DFT (r2SCAN) predicts that Cu4AuSb (F-43m) has a plasma frequency of 5.58 eV, an rms Fermi velocity ⟨v_F²⟩^(1/2) of 9.28 ×10⁵ m/s and a ρ0λ product of 15.6 ×10⁻¹⁶ Ω m².

DFT (r2SCAN) gives La₃YS₄ (Cmmm) a plasma frequency of 5.19 eV, an rms Fermi velocity ⟨v_F²⟩^(1/2) of 6.60 ×10⁵ m/s, a ρ0λ product of 13.0 ×10⁻¹⁶ Ω m², an ωp,min of 5.17 eV, a maximum plasma frequency of 5.24 eV and a ρ × λ (best axis) of 12.8 ×10⁻¹⁶ Ω m².

DFT (r2SCAN) predicts that NbWPd (P4/nmm) has a plasma frequency of 4.57 eV, an rms Fermi velocity ⟨v_F²⟩^(1/2) of 5.16 ×10⁵ m/s, a ρ0λ product of 12.7 ×10⁻¹⁶ Ω m², an ωp,min of 4.08 eV, a maximum plasma frequency of 4.80 eV and a ρ × λ (best axis) of 11.2 ×10⁻¹⁶ Ω m².

DFT (r2SCAN) gives La5ScMg4 (P4/mmm) a plasma frequency of 2.71 eV, an rms Fermi velocity ⟨v_F²⟩^(1/2) of 2.99 ×10⁵ m/s, a ρ0λ product of 22.4 ×10⁻¹⁶ Ω m², an ωp,min of 1.76 eV, a maximum plasma frequency of 3.07 eV and a ρ × λ (best axis) of 17.4 ×10⁻¹⁶ Ω m².

DFT (r2SCAN) gives Sc₅CAs₂ (Pbam) a plasma frequency of 2.10 eV, an rms Fermi velocity ⟨v_F²⟩^(1/2) of 2.25 ×10⁵ m/s, a ρ0λ product of 27.8 ×10⁻¹⁶ Ω m², an ωp,min of 1.44 eV, a maximum plasma frequency of 2.70 eV and a ρ × λ (best axis) of 17.9 ×10⁻¹⁶ Ω m².

DFT (r2SCAN) gives LaRh₂Sb₂ (P4/nmm) a plasma frequency of 3.50 eV, an rms Fermi velocity ⟨v_F²⟩^(1/2) of 4.18 ×10⁵ m/s, a ρ0λ product of 18.2 ×10⁻¹⁶ Ω m², an ωp,min of 2.26 eV, a maximum plasma frequency of 3.97 eV and a ρ × λ (best axis) of 14.4 ×10⁻¹⁶ Ω m².

DFT (r2SCAN) gives ScZr₂Co₉ (R3̄m) a plasma frequency of 2.78 eV, an rms Fermi velocity ⟨v_F²⟩^(1/2) of 2.04 ×10⁵ m/s, a ρ0λ product of 16.7 ×10⁻¹⁶ Ω m², an ωp,min of 2.66 eV, a maximum plasma frequency of 2.83 eV and a ρ × λ (best axis) of 16.0 ×10⁻¹⁶ Ω m².

r²SCAN+rVV10 gives Ba₃IrPt (R3̄m) a plasma frequency of 2.28 eV, an rms Fermi velocity ⟨v_F²⟩^(1/2) of 3.92 ×10⁵ m/s, a ρ0λ product of 39.7 ×10⁻¹⁶ Ω m², an ωp,min of 0.95 eV, a maximum plasma frequency of 2.71 eV and a ρ × λ (best axis) of 28.3 ×10⁻¹⁶ Ω m².

DFT (r2SCAN) gives Sr₃Pt₂Al₂ (Pbcm) a plasma frequency of 2.00 eV, an rms Fermi velocity ⟨v_F²⟩^(1/2) of 2.79 ×10⁵ m/s, a ρ0λ product of 37.3 ×10⁻¹⁶ Ω m², an ωp,min of 1.28 eV, a maximum plasma frequency of 2.58 eV and a ρ × λ (best axis) of 24.6 ×10⁻¹⁶ Ω m².

DFT (r2SCAN) predicts that WMoMn₄ (F4̄3m) has a plasma frequency of 2.19 eV, an rms Fermi velocity ⟨v_F²⟩^(1/2) of 1.97 ×10⁵ m/s and a ρ0λ product of 21.7 ×10⁻¹⁶ Ω m².

DFT (r2SCAN) gives Sr(BF4)3 (P63/m) a plasma frequency of 0.13 eV, an rms Fermi velocity ⟨v_F²⟩^(1/2) of 0.09 ×10⁵ m/s, a ρ0λ product of 291 ×10⁻¹⁶ Ω m², an ωp,min of 0.10 eV, a maximum plasma frequency of 0.15 eV and a ρ × λ (best axis) of 246 ×10⁻¹⁶ Ω m².

DFT (r2SCAN) gives Ti₈MoAl₂ (C2/m) a plasma frequency of 1.55 eV, an rms Fermi velocity ⟨v_F²⟩^(1/2) of 1.59 ×10⁵ m/s, a ρ0λ product of 36.4 ×10⁻¹⁶ Ω m², an ωp,min of 1.46 eV, a maximum plasma frequency of 1.68 eV and a ρ × λ (best axis) of 32.2 ×10⁻¹⁶ Ω m².